First-principles data

| Crystal | Functional | Remark | Schottky barrier height for electrons [eV] | Schottky barrier height for holes [eV] |
|---|---|---|---|---|
| TbHg(100) on AgScO2(01-12) | r2SCAN+rVV10 with HSE06 band edges | this method failed a lab check: a barrier's change between two metals on one substrate; 4f levels left out | 1.19 | 2.34 |
| monolayer MoSSe (S side down) on Mo(100) | r2SCAN+rVV10 with HSE06 band edges | the sheet didn't stay whole; this method failed a lab check: a barrier's change between two contacts, against spectra | 0.724 | 1.22 |
| C2/m TaTe2(20-1) on C2/c LaNbO4(22-1) | r2SCAN+rVV10 with HSE06 band edges | this method failed a lab check: a barrier's change between two metals on one substrate | 2.54 | 2.72 |
| Pm-3m CoAl(111) on R-3m MgAl2Se4(0001) | r2SCAN+rVV10 with HSE06 band edges | this method failed a lab check: a barrier's change between two metals on one substrate | 0.332 | 1.63 |
| TiN(100) on Li2Te(110) | r2SCAN+rVV10 with HSE06 band edges | this method failed a lab check: a barrier's change between two metals on one substrate | 0.818 | 2.10 |
| ScPt(110) on YPtSb(110) | r2SCAN+rVV10 with HSE06 band edges | this method failed a lab check: a barrier's change between two metals on one substrate | 0.748 | -0.105 |
| interface between TiSi2 and ZnSe(001) | r2SCAN with HSE06 band edges | this method failed a lab check: a barrier's change between two contacts on one III–V crystal; this method failed a lab check: a barrier's change between two nitrides or other such compounds on Si or Ge | 0.805 | 1.49 |
| CoPt(001) on LaFeO3(100) | r2SCAN+rVV10 with HSE06 band edges | this method failed a lab check: a barrier's change between two metals on one substrate | 1.19 | 2.46 |
| monolayer MoSe2 on In(001) | r2SCAN+rVV10 with HSE06 band edges | this method failed a lab check: a barrier's change between two contacts, against spectra | 0.540 | 1.26 |
| Pmmn Cu3Al(001) on P4/nmm AgLaOS(001), fit 2 | r2SCAN+rVV10 with HSE06 band edges | this method failed a lab check: a barrier's change between two metals on one substrate | 1.54 | 0.855 |
| Fm-3m Al(100) on Pna21 BiInO3(100) | r2SCAN+rVV10 with HSE06 band edges | this method failed a lab check: a barrier's change between two metals on one substrate | 1.08 | 2.76 |
| Fm-3m Ir(100) on P63/mmc YCuO2(11-22) | r2SCAN+rVV10 with HSE06 band edges | this method failed a lab check: a barrier's change between two metals on one substrate | 2.62 | 1.31 |
| interface between Eu and SiGe(110) | r2SCAN with HSE06 band edges | - | 0.653 | 0.382 |
| 1L-WSSe (Se side down) contacted by Ru(11-20) | r2SCAN+rVV10 with HSE06 band edges | this method failed a lab check: a barrier's change between two contacts, against spectra | 1.05 | 0.884 |
| Ru(0001) on tetragonal ZrO2(101) | r2SCAN+rVV10 with HSE06 band edges | this method failed a lab check: a barrier's change between two metals on one substrate | 1.90 | 3.79 |
| 1L-SnS contacted by HfTe2 | r2SCAN+rVV10 with HSE06 band edges | this method failed a lab check: a barrier's change between two contacts, against spectra | 1.73 | 0.406 |